First-principles data

tetragonal ordered Nb0.5Ta0.5W (P4/mmm); MS2; density of states within about 0.2 eV of the Fermi level 0.649 states/eV per atom; mean Fermi velocity 7.018 10⁵ m/s
hexagonal Ni2Ge (P6_3/mmc), at 9 GPa; PBEsol; density of states within about 0.2 eV of the Fermi level 0.567 states/eV per atom
TaSnS3Se, nanosheet, isotropic in-plane strain of +4%; rSCAN; density of states within about 0.2 eV of the Fermi level 0.317 states/eV per atom
tetragonal Fe6PtAu (P4/mmm), ε_[110] = +1.5%, uniaxial; r2SCAN; density of states within about 0.2 eV of the Fermi level 0.901 states/eV per atom; spin polarisation near the Fermi level -71.65 %; largest spin moment on one atom 2.983 μB
tetragonal Sr2ZrNbO6 (P4/mmm); PBEsol; density of states within about 0.2 eV of the Fermi level 0.239 states/eV per atom
rhombohedral ordered Sn0.1Si0.4Ge0.5 (R3m), ε_[0001] = -1.6%, uniaxial; PBEsol; density of states within about 0.2 eV of the Fermi level 0.062 states/eV per atom; energy relative to the unstrained cell 2.668 meV/atom; uniaxial stress, positive in tension -2.331 GPa
hexagonal AgAl (P-6m2), +2% biaxial strain parallel to (0001); PBE+SOC; density of states within about 0.2 eV of the Fermi level 0.262 states/eV per atom; mean Fermi velocity 9.618 10⁵ m/s
orthorhombic TiCrN (Cmmm); r2SCAN; density of states within about 0.2 eV of the Fermi level 0.842 states/eV per atom
cubic Li2InPb (Fm-3m); r2SCAN (remark: doubtful); density of states within about 0.2 eV of the Fermi level 0.297 states/eV per atom; mean Fermi velocity 12.37 10⁵ m/s
Hf4WC5 (R-3m), +2.4% uniaxial strain along [0001], other dimensions held; LDA (VWN); density of states within about 0.2 eV of the Fermi level 0.201 states/eV per atom
orthorhombic MoP2 (Cmc2_1), strained +4.5% in shear between [100] and [010]; LDA; density of states within about 0.2 eV of the Fermi level 0.164 states/eV per atom; energy relative to the unstrained cell 11.81 meV/atom; shear stress 5.886 GPa
hexagonal ZnSnN2 (P-6m2); r2SCAN+rVV10; density of states within about 0.2 eV of the Fermi level 0.239 states/eV per atom; mean Fermi velocity 2.846 10⁵ m/s
rhombohedral Li2IrOsO6 (R-3); revTPSS; density of states within about 0.2 eV of the Fermi level 0.433 states/eV per atom
orthorhombic ordered Ge0.25Si0.75C (Pmm2), at 1 GPa; rev-vdW-DF2; density of states within about 0.2 eV of the Fermi level 0.185 states/eV per atom
orthorhombic WTiSi2 (Pmc2_1), ε_[010] = +0.75%, uniaxial; PBEsol; density of states within about 0.2 eV of the Fermi level 0.700 states/eV per atom; energy relative to the unstrained cell 0.866 meV/atom; uniaxial stress, positive in tension 2.714 GPa
trigonal TiMoAlC (P-3m1), at 2 GPa; PBE; density of states within about 0.2 eV of the Fermi level 0.304 states/eV per atom
trigonal PbGe7 (P3m1); PBE; density of states within about 0.2 eV of the Fermi level 0.150 states/eV per atom
InAlPSb (R3m); rVV10; density of states within about 0.2 eV of the Fermi level 0.073 states/eV per atom
HfZrNiP (Pm); PBEsol; density of states within about 0.2 eV of the Fermi level 0.678 states/eV per atom
HfNbSe4 (P-4m2); PBE; density of states within about 0.2 eV of the Fermi level 0.872 states/eV per atom
trigonal HfTaNbC3 (P3m1), uniaxial ε_[0001] = -3%, ε⊥ = 0; rev-vdW-DF2; density of states within about 0.2 eV of the Fermi level 0.251 states/eV per atom; energy relative to the unstrained cell 18.54 meV/atom; uniaxial stress, positive in tension -17.66 GPa
trigonal Ru3SiGe4 (P3m1), -1.5% biaxial strain parallel to (0001); SCAN; density of states within about 0.2 eV of the Fermi level 0.684 states/eV per atom
hexagonal Fe2SbTe (P-6m2), ε_[0001] = +1.6%, uniaxial; r2SCAN; density of states within about 0.2 eV of the Fermi level 0.936 states/eV per atom; mean Fermi velocity 2.652 10⁵ m/s; spin polarisation near the Fermi level -40.84 %; largest spin moment on one atom 1.997 μB
WN (P-6m2), on the lattice of TaN; LAK; density of states within about 0.2 eV of the Fermi level 0.541 states/eV per atom; mean Fermi velocity 6.663 10⁵ m/s
hexagonal Sn (P6_3/mmc); WC (remark: doubtful); density of states within about 0.2 eV of the Fermi level 0.064 states/eV per atom
γ′-Fe4C; PBEsol; density of states within about 0.2 eV of the Fermi level 1.040 states/eV per atom; spin polarisation near the Fermi level -75.63 %; largest spin moment on one atom 2.974 μB
monoclinic FeCo2Pd5 (Pm); r2SCAN; density of states within about 0.2 eV of the Fermi level 0.718 states/eV per atom; spin polarisation near the Fermi level -65.05 %; largest spin moment on one atom 3.268 μB
orthorhombic TiTa (Cmmm), ε_[100] = -2.4%, uniaxial; PBE; density of states within about 0.2 eV of the Fermi level 1.772 states/eV per atom; mean Fermi velocity 3.519 10⁵ m/s; energy relative to the unstrained cell 2.072 meV/atom; uniaxial stress, positive in tension -1.681 GPa
hexagonal close-packed Re; optB88-vdW; density of states within about 0.2 eV of the Fermi level 0.883 states/eV per atom; mean Fermi velocity 5.504 10⁵ m/s
orthorhombic Ti3VSi2Ge2 (Pmmm), at 12 GPa; AM05; density of states within about 0.2 eV of the Fermi level 0.623 states/eV per atom
orthorhombic HfZrN (Cmmm); PBEsol; density of states within about 0.2 eV of the Fermi level 0.461 states/eV per atom
TiCoGe (P-62m), -1.2% biaxial strain in the (11-20) plane; PBE; density of states within about 0.2 eV of the Fermi level 0.806 states/eV per atom; spin polarisation near the Fermi level 13.77 %; largest spin moment on one atom 0.358 μB; energy relative to the unstrained cell 3.508 meV/atom